{"compound": "amorphous SiO2 with 4.1 OH per nm²", "system": "Mo(CO)6 adsorbed on a full inhibitor layer of butylphosphonic acid (bound by BuPO3H2 + OH* → PC4H10O3* + H2O; 3.4 per nm²), 1.45 nm² cell", "method": "HSE06-D3(BJ)//r²SCAN+rVV10", "remark": "not checked against measurements; one patch of a glass that a learned potential made; the slab has a lower form", "ΔE_ads for the molecularly adsorbed state (negative = stable) [eV]": -0.82}
{"compound": "clean tungsten (110) surface", "system": "tris(dimethylamino)silane adsorbed on a full inhibitor layer of (dimethylamino)trimethylsilane (bound by SiMe3(NMe2) → SiC5H14N* + ½ H2; 2.0 per nm²), less one molecule per cell,, 1.48 nm² periodic slab model", "method": "r²SCAN+rVV10", "remark": "not checked against measurements", "ΔE_ads for the molecularly adsorbed state (negative = stable) [eV]": -1.41}
{"compound": "clean ruthenium (0001) surface", "system": "MoO2Cl2 adsorbed on a full inhibitor layer of butylphosphonic acid (bound by BuPO3H2 → PC4H10O3* + ½ H2; 5.7 per nm²), 1.57 nm² periodic slab model", "method": "rev-vdW-DF2//r²SCAN+rVV10", "remark": "not checked against measurements; the adsorbed precursor is ionized, so this holds only at about one per cell; the reference layer relaxed to a lower form", "ΔE_ads for the molecularly adsorbed state (negative = stable) [eV]": -0.75}
{"compound": "NH2/NH-terminated amorphous Si3N4 (4.3 NH2/nm², 4.3 NH/nm²)", "system": "RuO4 adsorbed on a full inhibitor layer of trichloro(propyl)silane (bound by Si(nPr)Cl3 + H* → SiC3H7Cl2* + HCl; 2.6 per nm²), less one molecule per cell,, 1.16 nm² periodic slab model", "method": "HSE06-D3(BJ)//r²SCAN+rVV10", "remark": "not checked against measurements; one patch of a glass that a learned potential made; the slab has a lower form", "ΔE_ads for the molecularly adsorbed state (negative = stable) [eV]": -0.50}
{"compound": "a-Al2O3 slab with 7.2 surface OH per nm²", "system": "Mo(C6H6)2 adsorbed, 1.11 nm² periodic slab model", "method": "optB88-vdW//r²SCAN+rVV10", "remark": "not checked against measurements; a structure isn't fully relaxed; one patch of a glass that a learned potential made; the slab has a lower form", "ΔE_ads for the molecularly adsorbed state (negative = stable) [eV]": -1.04}
{"compound": "a-HfO2 slab with 6.7 surface OH per nm²", "system": "HfCl4 adsorbed on a full inhibitor layer of hexanethiol (bound by HexSH + OH* → C6H13S* + H2O; 4.2 per nm²), less one molecule per cell,, 1.19 nm² periodic slab model", "method": "HSE06-D3(BJ)//r²SCAN+rVV10", "remark": "not checked against measurements; includes a rearrangement of the surface; one patch of a glass that a learned potential made", "ΔE_ads for the molecularly adsorbed state (negative = stable) [eV]": -2.19}
{"compound": "bare Cu(111)", "system": "(cyclopentadienyl)tris(dimethylamido)hafnium adsorbed on a full inhibitor layer of acetic acid (bound by AcOH → C2H3O2* + ½ H2; 6.7 per nm²), less one molecule per cell,, 1.48 nm² cell", "method": "rev-vdW-DF2//r²SCAN+rVV10", "remark": "not checked against measurements", "ΔE_ads for the molecularly adsorbed state (negative = stable) [eV]": -0.49}
{"compound": "amorphous TiO2 with 4.1 OH per nm²", "system": "bis(ethylcyclopentadienyl)ruthenium adsorbed on a full inhibitor layer of pyridine (bound by pyridine + H* → C5H6N*; 1.4 per nm²), 1.46 nm² cell", "method": "rev-vdW-DF2//r²SCAN+rVV10", "remark": "not checked against measurements; one patch of a glass that a learned potential made; the reference layer relaxed to a lower form", "ΔE_ads for the molecularly adsorbed state (negative = stable) [eV]": -0.82}
{"compound": "Cu2O(100) with 5.6 bridging OH per nm² (a model of copper's native oxide)", "system": "tricarbonyl(trimethylenemethane)ruthenium adsorbed on a full inhibitor layer of bis(dimethylamino)dimethylsilane (bound by SiMe2(NMe2)2 + H* → SiC4H12N* + C2H7N; 1.4 per nm²), less one molecule per cell,, 1.43 nm² cell", "method": "r²SCAN+rVV10", "remark": "not checked against measurements", "ΔE_ads for the molecularly adsorbed state (negative = stable) [eV]": -0.78}
{"compound": "hydroxylated monoclinic ZrO2(-111) with 4.5 bridging OH nm⁻²", "system": "Mo(C6H6)2 adsorbed, 1.33 nm² periodic slab model", "method": "rev-vdW-DF2//r²SCAN+rVV10", "remark": "not checked against measurements; a structure isn't fully relaxed", "ΔE_ads for the molecularly adsorbed state (negative = stable) [eV]": -0.74}
{"compound": "bare Mo(110)", "system": "bis(ethylbenzene)molybdenum adsorbed on a full inhibitor layer of butanal (bound by butanal → C4H7O* + ½ H2; 5.9 per nm²), 1.54 nm² cell", "method": "optB88-vdW//r²SCAN+rVV10", "remark": "not checked against measurements", "ΔE_ads for the molecularly adsorbed state (negative = stable) [eV]": -0.87}
{"compound": "bare TiN(100)", "system": "MoO2Cl2 adsorbed on a full inhibitor layer of diethyl sulfide (bound by Et2S → C2H5S* + C2H5*; 2.2 per nm²), less one molecule per cell,, 1.78 nm² cell", "method": "r²SCAN+rVV10", "remark": "not checked against measurements", "ΔE_ads for the molecularly adsorbed state (negative = stable) [eV]": -4.53}
{"compound": "bare Pt(111)", "system": "dicarbonyl(cyclopentadienyl)(ethyl)ruthenium adsorbed, 1.07 nm² cell", "method": "rev-vdW-DF2//r²SCAN+rVV10", "remark": "this method missed its lab check on desorption; its electronic state is in doubt", "ΔE_ads for the molecularly adsorbed state (negative = stable) [eV]": -2.14}
{"compound": "a-Ta2O5 slab with 4.7 surface OH per nm²", "system": "MoO2Cl2 adsorbed on a full inhibitor layer of butanethiol (bound by BuSH + OH* → C4H9S* + H2O; 3.1 per nm²), 1.27 nm² periodic slab model", "method": "HSE06-D3(BJ)//r²SCAN+rVV10", "remark": "not checked against measurements; includes a rearrangement of the surface; one patch of a glass that a learned potential made; the slab has a lower form", "ΔE_ads for the molecularly adsorbed state (negative = stable) [eV]": -1.14}
{"compound": "Si(100)-(2×1), with one H on each dimer atom", "system": "Si3H8 adsorbed, 1.18 nm² cell", "method": "HSE06-D3(BJ)//r²SCAN+rVV10", "remark": "not checked against measurements", "ΔE_ads for the molecularly adsorbed state (negative = stable) [eV]": -0.67}